Computed values

Within DFT-r2SCAN, Gd8V7O24 (P-1) is found to have a heat of formation of -3.3 eV/atom.
Within DFT-r2SCAN, Ca5Sn2As6 (C2/m) is found to have a heat of formation of -1.0 eV/atom.
intermetallic W4Ni2Rh3Ir7 (#6) was studied in DFT-r2SCAN, where its heat of formation equals -0.3 eV/atom.
the samarium indium sulfide Sm3InS6 (#58) was studied in DFT-r2SCAN, where its heat of formation equals -2.0 eV/atom.
hollandite TiO2 (#87) was studied in DFT-HSE06, where its heat of formation equals -3.1 eV/atom. Experimentally, TiO2 (phase not stated) has a formation enthalpy of -944.7 kJ/mol (298 K).
Sr4LiB3N6 (#229) was studied in DFT-r2SCAN, where its heat of formation equals -1.3 eV/atom.
Al3SbP2 (#119) was studied in r2SCAN+rVV10, where its heat of formation equals -0.5 eV/atom.
Within DFT-r2SCAN, the barium zinc molybdenum oxide Ba2ZnMoO6 (#225) is found to have a heat of formation of -2.6 eV/atom.
Rh4CsGeSiAs (#129) was studied in DFT-r2SCAN, where its heat of formation equals -0.6 eV/atom.
Within r2SCANh, CaZn15S16 (P3m1) is found to have a heat of formation of -1.1 eV/atom.
CrGeTeO8 (C2221) was studied in r2SCAN+rVV10, where its heat of formation equals -1.4 eV/atom.
intermetallic TiTa3Ni12 (#42) was studied in DFT-r2SCAN, where its heat of formation equals -0.4 eV/atom.
Ga3La4Si3ClF (#160) was studied in r2SCAN+rVV10, where its heat of formation equals -1.4 eV/atom.
Within DFT-r2SCAN, intermetallic Mg3Ni2 (#127) is found to have a heat of formation of 0.0 eV/atom.
Within r2SCAN+rVV10, AlCuSiTe4 (#82) is found to have a heat of formation of -0.3 eV/atom.
the rubidium calcium oxide Rb2CaO2 (#72) was studied in DFT-r2SCAN, where its heat of formation equals -1.9 eV/atom.
the hafnium antimonide HfSb (#63) was studied in DFT-r2SCAN, where its heat of formation equals -0.4 eV/atom.
Within DFT-r2SCAN, intermetallic NaPd4 (#87) is found to have a heat of formation of 0.0 eV/atom.
Ca3Pd3B4O12 (#220) was studied in r2SCAN+rVV10, where its heat of formation equals -2.2 eV/atom.
Pr3CBr5 (#12) was studied in r2SCAN+rVV10, where its heat of formation equals -1.7 eV/atom.
the copper magnesium zinc telluride Cu2Mg10Zn13Te24 (#6) was studied in DFT-r2SCAN, where its heat of formation equals -0.7 eV/atom.
Li2TeO4 (#15) was studied in r2SCAN+rVV10, where its heat of formation equals -1.7 eV/atom.
the calcium beryllium niobium fluoride Ca7BeNb8F48 (#1) was studied in DFT-r2SCAN, where its heat of formation equals -3.6 eV/atom.
HfZrCuZn2Al (Cm) was studied in DFT-r2SCAN, where its heat of formation equals -0.4 eV/atom.